With PBEsol (partly with r2SCAN force constants) + T-matrix and Boltzmann transport, we obtain for Au on Ga's site in wurtzite GaN (space group P63mc) (charge +1, 3 unpaired electrons, no free-carrier scattering, 1e20 defects/cm³) (remark: the same calculation in r2SCAN missed its lab check on dopants that give free carriers; the defect's scattering is probably a little low; leaves out scattering by the defect's spin or reorientation; from a small supercell, whose images affect the defect strongly) a mean phonon-defect scattering rate from the force-constant change alone (1 THz) of 0.061 ns⁻¹, a mean phonon-defect scattering rate from the force-constant change alone (1.5 THz) of 0.38 ns⁻¹, a mean phonon-defect scattering rate from the force-constant change alone (2 THz) of 1.7 ns⁻¹, a mean phonon-defect scattering rate from the force-constant change alone (3 THz) of 72 ns⁻¹, a mean phonon-defect scattering rate from the force-constant change alone (4 THz) of 60 ns⁻¹ and a mean phonon-defect scattering rate from the force-constant change alone (6 THz) of 47 ns⁻¹.